{"formula": "gaseous Se(OH)(OMe)", "case": "name: hydroxo(methoxo)selenium", "xc": "binary-encounter-Bethe (BEB) theory on Hartree-Fock orbitals with an ωB97M-V threshold", "remark": "not checked against measurements", "maximum of the total ionization cross section σ_ion(E) for electron collisions [Å²]": 9.63, "electron ionization (EI) cross-section peak energy [eV]": 80}
{"formula": "In-doped ZnO (P63mc, 2.08% of Zn sites substituted, 8.8×10²⁰ cm⁻³)", "case": "periodic neutral impurities, r2SCAN lattice of the undoped host, spin-orbit coupling neglected", "xc": "DFT-r2SCAN", "remark": "not checked against measurements", "free-electron-to-donor ratio n/ND": 1}
{"formula": "bare NiSi(010), in the setting Pnma, whose b is the shortest axis", "case": "surface Ni atom (bonded to 4 Si, and to F of the adsorbate; 0.2 Å above the adsorbate-free surface's top heavy atom) beside reacted MoF6 (split into F4Mo (on Ni and Si) and 2 × F (on Si)), coverage 0.89 per nm²", "xc": "r2SCAN on r2SCAN+rVV10 geometries", "remark": "the thin slab distorts; the surface is metastable, as it has a lower form; other products may be lower", "initial-state Bader charge of Ni (no core hole) [e]": -0.33, "Bader atomic charge q(Ni) in the core-hole final state, hole charge counted [e]": 0.01}
{"formula": "gas-phase reaction RhCp(CO)(OH2) → RhCp(OH2) + CO", "xc": "a collision-limit estimate on ωB97M(2)//PBE0-D3(BJ)", "remark": "not checked against measurements", "log10 of an upper bound on the high-pressure rate constant in s⁻¹ at 200 °C": -5.7, "log10 of an upper bound on the high-pressure rate constant in s⁻¹ at 300 °C": -1.4, "log10 of an upper bound on the high-pressure rate constant in s⁻¹ at 400 °C": 1.6}
{"formula": "scission of surface-bound COH into surface-bound OH and a carbon adatom on the N/Ti termination of TiN(100)", "xc": "harmonic transition-state theory on rev-vdW-DF2", "remark": "this method missed its lab check on barriers", "base-10 logarithm of the forward reaction rate constant in s⁻¹ at 200 °C": 9.7, "base-10 logarithm of the forward reaction rate constant in s⁻¹ at 300 °C": 10.2, "base-10 logarithm of the forward reaction rate constant in s⁻¹ at 400 °C": 10.6, "log10(k_rev/s⁻¹) at 300 °C, per site at unit coverages": 3.2}
{"formula": "amorphous 4:2:3 indium-gallium-zinc oxide", "case": "Ga atom (bonded to 4 O; 2.70 Å from the defect) at an O vacancy (charge +2; the missing O was bonded to 2 In, 1 Ga and 1 Zn; nearest metals Zn at 2.0 Å, In at 2.3 Å, In at 2.4 Å, Ga at 2.5 Å and Ga at 2.7 Å)", "xc": "HSE06 on r2SCAN geometries", "remark": "such values missed their lab check; a learned potential made the glass; the sign means little, as η is near 1", "nuclear quadrupole coupling constant C_Q of ⁷¹Ga [MHz]": -11.2}
{"formula": "Al2SiO5 with an amorphous structure", "case": "one H2O molecule", "xc": "PBE0-D3(BJ) on r2SCAN+rVV10 geometries", "remark": "not checked against measurements; a learned potential made the glass; for the intact gas, which may also react with the glass", "solution energy at the most stable site (relative to the free gas, negative if bound, median of 5 cells) [eV]": -1.14}
{"formula": "CuAl2", "sg": "I4/mcm", "case": "interstitial boron", "xc": "r2SCAN + defect scattering theory", "remark": "not checked against measurements", "orientationally averaged specific residual resistivity (dilute limit) [μΩ cm per at.%]": 6.30, "Δρ0,a/c in the dilute limit [μΩ cm per at.%]": 6.11, "c-axis residual resistivity per atomic percent in the dilute limit [μΩ cm per at.%]": 6.67}
{"formula": "zinc-blende AlAs", "sg": "F-43m", "case": "Au on Al's site", "xc": "DFT-HSE06", "nearest-neighbor Au-As distance (charge state +1) [Å]": 2.48, "off-centre displacement of the Au atom at charge +1 [Å]": 0.13, "nearest-neighbor Au-As distance (charge state 0) [Å]": 2.48, "off-centre displacement of the Au atom at charge 0 [Å]": 0.20, "nearest-neighbor Au-As distance (charge state -1) [Å]": 2.49, "off-centre displacement of the Au atom at charge -1 [Å]": 0.10}
{"formula": "gaseous SnH3Et⁺", "case": "doublet, in loosely held pieces, cation of: ethyltrihydridotin", "xc": "ωB97X-D3(BJ)", "minimum Sn-H distance [Å]": 1.725, "minimum Sn-C distance [Å]": 2.178}
{"formula": "amorphous Si3N4 with 4.3 NH2 and 4.3 NH per nm²", "case": "reaction N-H* + Si(nPr)Cl3 → N-Si(nPr)Cl2* + HCl (Si(nPr)Cl3 = trichloro(propyl)silane), 1.16 nm² cell, gas at 10 Pa", "xc": "transition-state theory on rev-vdW-DF2//r2SCAN+rVV10", "remark": "this method missed its lab check on sticking probabilities; its edge-sharing tetrahedra may be unusually reactive; one patch of a glass that a learned potential made; the slab has a lower form", "log10 of the net turnover frequency in s⁻¹ at 150 °C, neglecting competing reactions": -2.9, "log10 of the net turnover frequency in s⁻¹ at 250 °C, neglecting competing reactions": -2.9, "log10 of the net turnover frequency in s⁻¹ at 350 °C, neglecting competing reactions": -2.9, "log10 of the net turnover frequency in s⁻¹ at 450 °C, neglecting competing reactions": -2.9}
{"formula": "Pt", "sg": "Fm-3m", "case": "pure shear stress on the (001) plane in the [110] direction", "xc": "DFT-r2SCAN", "remark": "a lower, probably false magnetic state was set aside; past the first instability in r2SCAN", "stored elastic energy under 7% shear deformation [meV/atom]": 11.1, "stored elastic energy under 10.5% shear deformation [meV/atom]": 22.5, "stored elastic energy under 11.4% shear deformation [meV/atom]": 25.6, "stored elastic energy under 12.2% shear deformation [meV/atom]": 28.9, "stored elastic energy under 14% shear deformation [meV/atom]": 35.6, "stored elastic energy under 15.8% shear deformation [meV/atom]": 42.2}
{"formula": "ZrO2:Al,Ga (P21/c monoclinic), Al on 3.12% and Ga on 3.12% of cation sites, compensating vacancies on 1.56% of O sites", "case": "relaxed lattice parameters and positions (zero stress), one Zr30AlGaO63 SQS, no configurational averaging", "xc": "r2SCAN+rVV10", "remark": "not checked against measurements", "shortest edge length of the pseudo-cubic unit cell [Å]": 5.135, "second-longest pseudocubic lattice parameter [Å]": 5.174, "max(apc, bpc, cpc) [Å]": 5.318}
{"formula": "H transfer from adsorbed cyclo[CH2CH2CH2CH2CH2CH2CH2CH2] to the Si-terminated PtSi(011) surface (indexed with b < a < c) to form adsorbed cyclo[CH2CH2CH2CH2CH2CH2CH2CH]", "xc": "rev-vdW-DF2", "C-H bond length in the transition state (breaking bond) [Å]": 1.50, "imaginary frequency of the transition state (magnitude, rigid slab) [cm-1]": 1196, "net Bader charge of the adsorbate at the transition state [e]": -0.25, "ZPE difference between transition state and initial state [eV]": -0.15}
{"formula": "polar dissociation of an isolated ZrCl2 molecule to ZrCl⁺ and Cl⁻ by electron impact", "xc": "PBE0-D3(BJ)//ωB97X-D3(BJ)", "remark": "not checked against measurements", "thermodynamic threshold energy at 0 K [eV]": 8.37}
{"formula": "gaseous RuS3", "case": "name: ruthenium trisulfide", "xc": "binary-encounter-Bethe (BEB) theory on Hartree-Fock orbitals with an ωB97M-V threshold", "remark": "not checked against measurements; Hartree-Fock's electronic state may differ from DFT's", "total cross section for ionization by electron impact at 70 eV [Å²]": 14.7, "total cross section for ionization by electron impact at 100 eV [Å²]": 13.9, "total cross section for ionization by electron impact at 200 eV [Å²]": 10.8, "total cross section for ionization by electron impact at 500 eV [Å²]": 6.20, "total cross section for ionization by electron impact at 1000 eV [Å²]": 3.73}